Calculated properties

Formula	Symmetry	Functional	Result
ZnSnP2O7	P-1	r2SCAN	Zn-site V_zz -4.31 ×10²¹ V/m²; (V_xx − V_yy)/V_zz at the Zn site 0.62; abs(C_Q) for Zn 12.7 MHz; Zn NQR frequency ν_NQR (highest line) 3.58 MHz; Sn-site V_zz -20.7 ×10²¹ V/m²; (V_xx − V_yy)/V_zz at the Sn site 0.95
orthorhombic Y-Sc-Sn compound Y₅Sc₅Sn₆	Amm2	r2SCAN	elastic constant C44 52.6 GPa; elastic constant C55 47.0 GPa; elastic constant C66 46.6 GPa
tetragonal Zn-Ga compound Zn₂Ga	I4/mmm	r2SCAN	ρλ along the worst axis 20.5 ×10⁻¹⁶ Ω m²
monoclinic barium silver bismuth sulfide (BaAgBiS₃)	P2₁/m	r2SCAN shifted to the HSE06 gap + spin-orbit coupling	calculated excess of the optical onset over the energy gap 0.44 eV; photon energy at which the direct absorption coefficient reaches 10 μm⁻¹ 2.49 eV; coefficient of direct absorption for 589 nm light 3.3 per μm; ideal PCE at 0.5 μm absorber thickness (direct transitions only) 21.3 %
monoclinic AuCl₃I₂Rb₆	C2/m	r2SCAN+rVV10	Cl 3p electron count per atom (filled states) 5.8; normalized first moment of the occupied Cl 3p projected density of states about the VBM -1.97 eV
monoclinic strontium calcium zinc fluoride (SrCa₂ZnF₈)	P2/m	r2SCAN	Zn 3d electron count per atom (filled states) 10; normalized first moment of the occupied Zn 3d projected density of states about the VBM -2.78 eV; F 2p electron count per atom (filled states) 5.8; normalized first moment of the occupied F 2p projected density of states about the VBM -1.65 eV
tetragonal Ca-Pd-In compound Ca₅Pd₂In	I4/mcm	r2SCAN	calculated E_g 0.00 eV
tetragonal V-Mo-Pt compound V₄Mo₃Pt	P4/mmm	r2SCAN	partial DOS of V 3d states at E_F per eV and V atom 0.74; partial DOS of Mo 4d states at E_F per eV and Mo atom 0.38; partial DOS of Pt 5d states at E_F per eV and Pt atom 0.44